r2SCAN meta-GGA gives Na3Ba2Th3F18 (space group #229) a net magnetic moment of 0.00 μB/atom.

r2SCANh predicts that Zr2SiN4 (space group #227) has a net magnetic moment of 0.00 μB/atom.

r2SCAN meta-GGA gives CdIn2SnN4 (space group #26) a net magnetic moment of 0.00 μB/atom.

r2SCAN meta-GGA predicts that PdSO4 (space group #15) has a net magnetic moment of 0.00 μB/atom.

r2SCAN meta-GGA gives WSeS (space group #62) a net magnetic moment of 0.00 μB/atom.

r2SCAN meta-GGA gives Na8GaAl4HSi6BO26F (space group #1) a net magnetic moment of 0.00 μB/atom.

r2SCAN meta-GGA gives Ta3Ni7Te2 (space group P-4m2) a net magnetic moment of 0.00 μB/atom.

r2SCAN meta-GGA predicts that Hf7ZrO16 (space group P-1) has a net magnetic moment of 0.00 μB/atom.

r2SCAN+rVV10 gives Sr4GeTe2 (space group #122) a net magnetic moment of 0.00 μB/atom.

r2SCAN+rVV10 predicts that BaIn2Se4 (space group #62) has a net magnetic moment of 0.00 μB/atom.

DFT (PBEsol) gives MgSiTe3 (space group #2) a net magnetic moment of 0.00 μB/atom.

r2SCAN meta-GGA predicts that YN (space group P63/mmc) has a net magnetic moment of 0.00 μB/atom.

r2SCAN meta-GGA predicts that Ti2InO (space group #164) has a net magnetic moment of 0.00 μB/atom.

r2SCAN meta-GGA predicts that SrHg3Ti4O12 (space group #204) has a net magnetic moment of 0.00 μB/atom.

r2SCAN meta-GGA gives Sr3SnNb8O24 (space group #2) a net magnetic moment of 0.00 μB/atom.

r2SCAN+rVV10 predicts that K4MgI6 (space group #167) has a net magnetic moment of 0.00 μB/atom.